[r²SCAN] wurtzite GaN, interstitial Ru, net spin moment: 1 μB for charge +1, 0 μB for charge 0, metastable defect configuration for charge +1 (remark: one charge is never the lowest (negative U); the spin is unsure; such barriers missed their lab check, and real ones can be far lower): ΔE_b for electron capture, q = +1 (classical, from potential energy curves along the configuration coordinate) = 0.00 eV, ΔE_b for e⁻ capture (Marcus), initial charge state +1 = 0.00 eV, classical hole capture barrier at charge 0 from the configuration coordinate diagram = 1.14 eV, hole capture barrier from Marcus theory (initial charge state 0) = 0.94 eV
[optB88-vdW//r2SCAN+rVV10] AlN(0001) fully covered by NH2 and NH3 in a 3:1 ratio, one per top Al site, reaction N-H* + MoO2(acac)2 → N-MoO2(acac)* + Hacac (MoO2(acac)2 = bis(acetylacetonato)dioxomolybdenum), lateral cell area: 1.00 nm² (remark: not checked against measurements; the polar slab has an unscreened field): annealed-surface reaction energy, separated reactants to separated products = -0.05 eV
[r²SCAN] polar orthorhombic (space group No. 29) Hf0.5Zr0.5O2 co-substituted with La (3.12% of cation sites) and Sc (3.12% of cation sites) plus compensating O-site vacancies (1.56% of O sites), σ = 0, single SQS configuration, Hf15Zr15LaScO63: ε_r^S (static, mean) = 24.2, static dielectric constant along the long a axis at fixed strain = 21.2, static relative permittivity ε_r along the b axis at constant strain = 25.4, κ along the polar axis c (static, fixed strain) = 26.0
[vdW-DF2] PH3 adsorbed on the clean Ir(111) surface, non-dissociative adsorption, θ = 0.98 nm⁻² (remark: at best metastable, as a reacted form is lower in r2SCAN+rVV10): shortest adsorbate–surface P–Ir distance = 2.29 Å
[r²SCAN] 3C-SiC (space group No. 216), Au-on-C substitution, net charge +3 e: Au–Si distance to the 4 nearest Si neighbors = 2.31 Å, harmonic gold–silicon stretch constant for the 4 closest silicon atoms = 11.3 eV/Å²
[PBEsol ΔSCF on r2SCAN geometries] diamond cubic Si, pair made of Ge at a substitutional site and interstitial H, charge -1, atom: Si with 1 H at 1.64 Å, 3 Si at 2.34 Å and 1 Ge at 2.58 Å, 1.6 Å from the defect (remark: such values missed their lab check; one k-point can split like atoms by about 0.3 eV; the frozen core may make Si's shifts 10 to 20% too large; it gave Si-H's shift the wrong sign): binding-energy shift of the Si 2p photoemission peak from its position in the defect-free material = -0.43 eV
[r2SCAN+rVV10] monolayer MoS2 sandwiched between two WS2 monolayers in the AbA CaC AbA configuration, stacking order: bottom → top, anions: uppercase, in-plane lattices: strained to match (remark: not checked against measurements): absolute Γ-point VBM position (referenced to the vacuum above) = -5.516 eV, VBM weight on layer 1 from the bottom = 26 %, VBM weight on layer 2 from the bottom = 47 %, VBM weight on layer 3 from the bottom = 26 %, K-point conduction-band minimum (CBM) measured from the upper-surface vacuum level = -4.417 eV, proportion of the conduction-band-edge state localised in layer 1 from the bottom = 0.00 %
[RPBE//rev-vdW-DF2] HCl_ads + O_ads -> OH_ads + Cl_ads on Mo3Si(110) (Si-terminated) (remark: not checked against measurements): energy change of the surface reaction, each species adsorbed on its own = -1.07 eV
[r²SCAN] substitutional Mo on the Ta site in amorphous Ta50Si20N30, averaged over sites (remark: not checked against measurements; a learned potential made the glass; sites were chosen for an easy hop of the host's atom): binding energy with an adjacent tantalum vacancy, positive when binding is favorable = -0.16 eV
[HSE06 on r2SCAN geometries] amorphous In-Ga-Zn oxide (In:Ga:Zn = 2:2:1), In atom (bonded to 5 O; 3.30 Å from the defect) at interstitial H (charge -1; as H on metal; nearest metals Ga at 1.8 Å, In at 1.9 Å, Ga at 2.8 Å, In at 3.1 Å and In at 3.3 Å) (remark: such values missed their lab check, which had only other elements; a learned potential made the glass; usually not the lowest form at this charge): ¹¹⁵In NQCC (C_Q) = 265 MHz
[HSE06 + transition-state theory with a kT/h prefactor] regular Hf-O bond near the interface of monoclinic HfO2(001) on amorphous SiO2, 0.3 Å into the monoclinic HfO2 from interface 1, total charge 0, reaction: Hf-O + HF → Hf-F + H-O (remark: one path at one site in one model; the bonds that change differ from those named; not checked against measurements): decadic logarithm of the forward rate constant in 1/s, corrected for zero-point energy, at 125 °C = 10.3, decadic logarithm of the forward rate constant in 1/s, corrected for zero-point energy, at 400 °C = 11.6, log10 of the backward rate constant in s⁻¹, including ZPE correction, at 125 °C = 9.6, log10 of the backward rate constant in s⁻¹, including ZPE correction, at 400 °C = 11.2
[r2SCAN+rVV10] clean Ga-adatom GaN(0001)-(2×2) surface, neutral Ca atom on Ga's site, 1.05 nm² slab cell (remark: this method missed its lab check; includes a rearrangement of the surface; the polar slab has an unscreened field): segregation energy from the fifth atomic layer to the top atomic layer (a site that bears an adatom) (negative if favourable) = -1.41 eV, segregation energy from the fifth atomic layer to the top atomic layer (a threefold site) (negative if favourable) = -2.04 eV, ΔE_seg from the 5th to the 3rd atomic layer (negative favours segregation) = -0.02 eV
[ωB97M-V//ωB97X-D3(BJ)] Br atom loss from gaseous CoClBr2 to form CoClBr (remark: not checked against measurements): BDE at 0 K = 1.00 eV
[a collision-limit estimate on ωB97M(2)//PBE0-D3(BJ)] the gas-phase reaction AgCl(PH3) → AgCl + PH3 (remark: not checked against measurements): log10 of the upper limit to the high-pressure-limit rate constant (s⁻¹) at 200 °C = 2.4, log10 of the upper limit to the high-pressure-limit rate constant (s⁻¹) at 300 °C = 5.0, log10 of the upper limit to the high-pressure-limit rate constant (s⁻¹) at 400 °C = 6.8
[HSE] baddeleyite-type HfO2, O vacancy defect, 3-coordinate O site, mean O–Hf bond length 2.08 Å, spin-only moments 0 μB (charge +2) and 1 μB (charge +1) (remark: the host also self-traps holes; such energies were too low in their lab check): vertical emission energy for radiative hole capture at charge state +1 = 2.38 eV, vertical photoionization energy for hole emission from charge state +2 = 4.91 eV
[HSE06 ΔSCF] Al2O3 on GaN(0001), O atom (bonded to 1 H at 0.97 Å and 2 Al at 1.85 to 2.05 Å; bonded to the added H; 3.9 Å into the amorphous Al2O3 from the interface at the N face (000-1) of GaN) at interstitial H (charge +1; 3.5 Å into the amorphous Al2O3 from the interface at the N face (000-1) of GaN) in a stack (remark: atoms' shifts narrowly missed their lab check; one small model of the interface; the glass has partly ordered; includes a wider rearrangement of the stack): O 1s binding energy shift relative to the average inside the defect-free amorphous Al2O3 = 1.32 eV
[binary-encounter-Bethe (BEB) theory on Hartree-Fock orbitals with an ωB97M-V threshold] gaseous CH3Br, name: bromomethane (remark: not checked against measurements): maximum total electron-impact ionization cross section = 7.28 Å², E(σ_max) for electron-impact ionization = 65 eV
[PBEsol on r2SCAN+rVV10 geometries] free-standing (110) slab of monoclinic (P21/c) Hf0.5Zr0.5O2 with 8 cation layers, interleaved Hf and Zr planes, both faces modified with 3 NH-for-O replacement(s) each per 38 Å² cell (remark: not checked against measurements; sensitive to the arrangement of H): magnitude of the vacuum potential step across the slab = 0.01 eV
[r2SCAN+rVV10] amorphous SiO2 with one OH group to six Si (modelled as Si36O75H6), reaction Si-OH + H2O → Si-OH + H2O of one molecule with one Si-OH bond, at one 1.62 Å bond picked as typical, with the attacked Si bonded to 4 O, and the leaving O to 1 H and 1 Si at an angle of 118° to the bond, at the transition state (remark: the glass is a bond-switching model; the highest of 2 saddles): atoms-in-molecules (AIM) charge on the Si undergoing attack = 3.26 e, Bader effective charge of the departing O atom = -1.43 e, Bader charge of the molecule-derived O = -1.36 e, partial charge (Bader) on the transferred H = 0.67 e
[GGA-PBEsol] charge-compensated La-doped tetragonal HfO2 (P42/nmc) with La on 6.25% of cation sites and vacancies on 1.56% of O sites, Hf30La2O63 SQS supercell, one configuration, matched to the polar phase's (111) plane at -3% biaxial strain, own lowest-energy orientation (remark: not checked against measurements; the tetragonal cell is distorted, and is tetragonal only on average): shortest pseudocubic lattice parameter = 5.076 Å, b_pc (a_pc ≤ b_pc ≤ c_pc) = 5.101 Å, longest pseudocubic lattice parameter = 5.140 Å
[r2SCAN+rVV10] a 3-atom Ir cluster on Rh(111), lowest form found, unreacted with the surface (remark: this method missed its lab check; the slab's magnetism may be an artefact): energy gain per atom on clustering of isolated adatoms (positive if clustering is favourable) = 0.73 eV, E_(N−1) + E_1 − E_N (adsorbed clusters and isolated adatom) = 1.31 eV, formation energy per atom with respect to bulk metal = 1.69 eV, per-atom atomization energy of the supported cluster, to free atoms and the bare surface = 5.89 eV
[ωB97X-D3(BJ)] gaseous SiH2(OiPr), name: dihydrido(isopropoxo)silicon: Hirshfeld charge on Si = 0.27 e, min. Hirshfeld charge, single terminal H on central Si = -0.08 e, max q_Hirshfeld(terminal H on central Si) = -0.07 e, Hirshfeld charge of the isopropoxy group = -0.11 e, Hirshfeld N_α − N_β for the Si atom = 0.75, lowest spin population from Hirshfeld analysis for a terminal hydrogen attached to the silicon centre = 0.06
[r2SCAN+rVV10//rev-vdW-DF2] surface step H2* + F* → HF* + H* on an Mo(110) slab carrying 10.7 preadsorbed F atoms per nm², simulation cell of 1.12 nm² in the surface plane (remark: not checked against measurements; an adsorbed state may be short-lived; the layer rearranges into a higher form than its reference, and a lower one may exist; the layer has a lower arrangement that the search missed): energy change of the surface reaction, each species adsorbed on its own = 0.35 eV
[r2SCAN-D4//ωB97X-D3(BJ)] gas-phase ion-pair formation e⁻ + HMe-amd → CH3NC(CH3)NH⁺ (rearranged) + CH3⁻ + e⁻, parent molecule: N,N'-dimethylacetamidine (remark: not checked against measurements): 0 K thermochemical threshold energy = 9.59 eV
[harmonic transition-state theory on rev-vdW-DF2] rearrangement of the cyclic adsorbate CCCHCHCH to adsorbed CHCHCHCC on the silicon-terminated (011) facet of PtSi in the b < a < c setting (remark: this method missed its lab check on barriers): log10 of the forward rate constant in s⁻¹ at 200 °C = -12.6, log10 of the forward rate constant in s⁻¹ at 300 °C = -8.1, log10 of the forward rate constant in s⁻¹ at 400 °C = -5.0
[PBE0-D3(BJ)] gas-phase reaction Ge(vinyl)4 → GeH(vinyl)3 + C2H2: absolute value of the TS imaginary frequency = 362 cm-1, length of the C-H bond being cleaved at the first-order saddle point = 1.239 Å, length of the Ge-C bond being cleaved at the first-order saddle point = 3.120 Å, d_TS(Ge-H), forming bond = 1.765 Å
[CCSD(T)//ωB97X-D3(BJ)] gaseous BiI2, name: bismuth diiodide (remark: not checked against measurements): vertical ionisation energy (VIE) = 7.57 eV, first adiabatic ionization energy = 7.68 eV, adiabatic electron affinity = 2.59 eV
[r²SCAN] amorphous oxide of Ga and Zn in the atomic ratio 5:1, O atom (bonded to 3 Ga; 3.53 Å from the defect) at interstitial H (charge -1; as a hydroxyl; nearest metals Ga at 2.3 Å, Zn at 2.8 Å, Ga at 3.0 Å, Ga at 3.1 Å and Ga at 3.1 Å) (remark: such values missed their lab check; a learned potential made the glass; metals trap two of the electrons, and in HSE06 such forms are almost never as stable as charge +1): C_Q(¹⁷O) = 5.22 MHz, asymmetry parameter of the nuclear quadrupole interaction = 0.83
[a collision-limit estimate on PBE0-D3(BJ)] gas-phase reaction RuCpH(CO)2 → RuCpH(CO) + CO (remark: not checked against measurements): log10 of the upper limit to the high-pressure-limit rate constant (s⁻¹) at 200 °C = -9.9, log10 of the upper limit to the high-pressure-limit rate constant (s⁻¹) at 300 °C = -5.0, log10 of the upper limit to the high-pressure-limit rate constant (s⁻¹) at 400 °C = -1.5
[HSE06 on r2SCAN+rVV10 geometries] brookite TiO2 with 2 Mg for Ti and 2 O vacancies in 8 formula units, lowest-energy configuration found, zero stress (remark: the same calculation in r2SCAN+rVV10 missed its lab check; the rutile cell is probably only metastable; the brookite cell is partly reconstructed; these methods wrongly put other TiO2 phases below rutile; the brookite cell's phonons weren't tested): energy relative to rutile = -151.9 meV per formula unit
[HSE] an O vacancy holding two H in amorphous In-Ga-Zn oxide (In:Ga:Zn = 5:1:3), mean over sites (remark: a learned potential made the glass; not checked against measurements): lowest single-jump barrier, M–H → M′–H, charge 0 = 0.84 eV
[r2SCAN + Boltzmann transport with a constant mean free path] Al2Au2Sr (space group No. 129), cell and coordinates from the r²SCAN meta-GGA (remark: not checked against measurements): orbital MR (B ⊥ I, Bλ = 100 T nm, three-axis average) = 2.9 %, orbital MR (B ⊥ I, Bλ = 1000 T nm, three-axis average) = 88 %, longitudinal orbital magnetoresistance Δρ/ρ at Bℓ = 100 T nm, averaged over three axes = 1.3 %, longitudinal orbital magnetoresistance Δρ/ρ at Bℓ = 1000 T nm, averaged over three axes = 19 %